Simulation summary

- AgMg3GaTe5 in P21: HSE06 calculated electronic band gap 2.02 eV
- HfGe2MoTe3O2F16 in P1: DD-r²SCANH with spin-orbit coupling calculated electronic band gap 3.76 eV
- AgMg2GaS4 in No. 121: r²SCANh calculated electronic band gap 3.30 eV
- Si4O7Te in P-3m1: HSE06 calculated electronic band gap 4.52 eV
- Zr3Al2O in P4132: HSE06 calculated electronic band gap 0.00 eV
- zinc selenide in No. 164: r²SCAN+rVV10 calculated electronic band gap 2.24 eV; vs measured: ZnSe (F-43m): band gap 2.67 eV (300 K, direct)
- GaTiF7 in No. 152: HSE06 calculated electronic band gap 6.70 eV
- Li2SiSe3 in Cmc21: HSE06 calculated electronic band gap 3.22 eV
- La12BiNb3O28 in No. 1: HSE06 calculated electronic band gap 3.22 eV
- In2WO6 in P321: HSE06 calculated electronic band gap 4.28 eV
- AgSbSiO5 in No. 52: HSE06 calculated electronic band gap 3.61 eV
- Ag15CuTa15NbO48 in P1: r²SCANh calculated electronic band gap 1.78 eV
- Ac3GeTe2I in I4122: HSE06 calculated electronic band gap 0.75 eV
- ScClF2 in Cmmm: HSE06+D3 calculated electronic band gap 5.51 eV
- Ti4Ge3 in No. 220: r2SCAN calculated electronic band gap 0.00 eV
- Zn2GeTe4 in I-4: r²SCANh calculated electronic band gap 1.18 eV
- Rb2CuTaSe4 in No. 70: HSE06 calculated electronic band gap 2.39 eV
- Mg2In2O5 in No. 55: r2SCAN calculated electronic band gap 2.36 eV
- Ba2TiTaO6 in No. 225: r2SCAN calculated electronic band gap 0.00 eV
- NaHg2AlO4 in No. 114: r²SCAN+rVV10 calculated electronic band gap 2.72 eV
- Mg2NbN3 in No. 14: r2SCAN calculated electronic band gap 1.62 eV
- In14AlSb3As12 in P1: HSE06 calculated electronic band gap 0.45 eV
- Ca4Cd3ZnHf8O24 in No. 6: HSE06 calculated electronic band gap 4.99 eV
- rhombohedral zinc germanate: HSE06 calculated electronic band gap 4.06 eV; vs measured: band gap 4.68 eV
- Tl2Ag7Zn16Al7Te32 in Cmm2, no spin: HSEsol calculated electronic band gap 0.89 eV
- Zr10ON10 in P3: r2SCAN calculated electronic band gap 0.00 eV
- RbAuTi2Nb2O10 in P21/m: HSE06 calculated electronic band gap 3.04 eV
- Nb2O3(CO3)2 in C2/m: HSEsol calculated electronic band gap 3.72 eV
- Mg2HgAs2 in Ibca: r²SCANh calculated electronic band gap 0.77 eV
- Mg2AlO2(BO3) in No. 55: HSE06 calculated electronic band gap 7.36 eV
- Li2MgHf2N4 in No. 166: r²SCANh calculated electronic band gap 2.56 eV
- Ru5H in No. 12: r2SCAN calculated electronic band gap 0.00 eV